Simulation summary

formula, case, functional, remark, Zr IAO charge (ground state) [e]
bilayer of a-ZrO₂ on top of a-Al₂O₃, Zr atom (bonded to 6 O at 2.00 to 2.30 Å; 2.5 Å from the defect's centre; 5.0 Å into the amorphous ZrO2 from the interface) at an O vacancy (charge +2; 3.1 Å into the amorphous ZrO2 from the interface) in a stack, HSE06, one small model of the interface; includes a wider rearrangement of the stack, 1.59
orthorhombic Hf0.5Zr0.5O2(100) on amorphous Al2O3, Zr atom (bonded to 6 O at 2.01 to 2.16 Å; 1.6 Å into the orthorhombic Hf0.5Zr0.5O2 from the interface) in a stack, HSE06, one small model of the interface; the alloy is an ordered stand-in, 1.59